First-principles data

Within HSE06, Ag₂MgGeSe₄ (space group I4̄) is found to have a computed bandgap energy of 1.6 eV.
Within r2SCAN, KMgAs (space group P4/nmm) is found to have a κL along a at 300 K (BTE, r2SCAN) of 5.79 W/m·K, a phonon thermal conductivity along b at 300 K from r²SCAN Boltzmann transport calculations of 5.79 W/m·K, a c-axis lattice thermal conductivity at 300 K from the Boltzmann transport equation with r2SCAN of 1.90 W/m·K, a phonon mean free path at 50% cumulative lattice thermal conductivity at 300 K (BTE, r2SCAN) of 21.9 nm, an isotopically pure average lattice thermal conductivity at 300 K (r2SCAN, BTE) of 4.57 W/m·K and a r2SCAN BTE 4ph share of heat-carrying phonon scattering at T = 300 K of 12.1 %.
HfCu₄Cd (space group F4̄3m) was studied in isotropic Eliashberg theory in r²SCAN, where its isotropic Eliashberg Tc (r2SCAN) equals 0.0 K.
The (123) surface of Y3Rh3Ga8 (space group Immm) was studied in r2SCAN, where its surface formation energy equals 1.3 J/m2.